{"formula": "substitutional defect P_Mo in an unsupported 2H-MoTe2 sheet one monolayer thick", "xc": "HSE06", "remark": "such values missed their lab check", "transition level above valence band (+1/0) [eV]": 0.19, "transition level below conduction band (+1/0) [eV]": 1.38, "transition level relative to the vacuum level (+1/0) [eV]": -5.02, "transition level above valence band (0/-1) [eV]": 0.91, "transition level below conduction band (0/-1) [eV]": 0.66, "transition level relative to the vacuum level (0/-1) [eV]": -4.31}
{"formula": "Si", "case": "As_Si–F_i center, lowest-energy configuration for each charge state", "xc": "HSE06", "remark": "the pair may not be bound", "transition level above valence band (+2/0) [eV]": 0.26, "pressure coefficient of the transition level's height above the valence band (+2/0) [meV/GPa]": -20, "pressure coefficient of the transition level's depth below the conduction band (+2/0) [meV/GPa]": 2}
{"formula": "substitutional Ti–S vacancy complex, with Ti at the W site, in freestanding monolayer 2H-WS2", "xc": "r2SCAN+rVV10", "remark": "such values missed their lab check", "transition level above valence band (0/-1) [eV]": 0.73, "transition level below conduction band (0/-1) [eV]": 1.24, "transition level relative to the vacuum level (0/-1) [eV]": -5.22, "transition level above valence band (-1/-2) [eV]": 1.79, "transition level below conduction band (-1/-2) [eV]": 0.18, "transition level relative to the vacuum level (-1/-2) [eV]": -4.16}
{"formula": "α-Si3N4", "sg": "P31c", "case": "interstitial Fe", "xc": "r2SCAN with HSE06 band edges", "remark": "a lower state may be missing; less sure for a partly filled d or f shell; the host's gap may be too narrow", "transition level above valence band (-2/-3) [eV]": 5.27, "transition level below conduction band (-2/-3) [eV]": 0.86}
{"formula": "m-HfO2", "case": "point defect Ni_Hf, spin-polarized, total moment 2 μB at charge state +2 and 1 μB at charge state +1", "xc": "r2SCAN", "remark": "the same atoms are lower as another defect; one charge would lose its carrier to a band; the host itself traps this carrier about as well; this method missed its lab check", "transition level above valence band (+2/+1) [eV]": -0.23, "transition level below conduction band (+2/+1) [eV]": 4.81}
{"formula": "HfZrO4", "sg": "P-1", "case": "Pb on Hf's site, an ordered alloy", "xc": "HSE06", "remark": "spin-orbit coupling matters here, and is left out; the host's gap may be too narrow", "transition level above valence band (0/-2) [eV]": 3.12, "transition level below conduction band (0/-2) [eV]": 2.33}
{"formula": "N_Se point defect in 1L Janus WSSe (2H), free-standing", "xc": "rev-vdW-DF2", "remark": "such values missed their lab check", "transition level above valence band (+1/0) [eV]": -0.19, "transition level below conduction band (+1/0) [eV]": 1.94, "transition level relative to the vacuum level (+1/0) [eV]": -5.83, "transition level above valence band (0/-1) [eV]": 0.74, "transition level below conduction band (0/-1) [eV]": 1.01, "transition level relative to the vacuum level (0/-1) [eV]": -4.90}
{"formula": "t-ZrO2", "case": "point defect Ar_i", "xc": "DD-RSH-CAM", "remark": "a lower state may be missing; the carriers may be the host's own; this method missed its lab check", "transition level above valence band (+4/+2) [eV]": 2.24, "transition level below conduction band (+4/+2) [eV]": 4.43, "transition level above valence band (+2/0) [eV]": 2.93, "transition level below conduction band (+2/0) [eV]": 3.73, "transition level above valence band (0/-1) [eV]": 6.03, "transition level below conduction band (0/-1) [eV]": 0.64}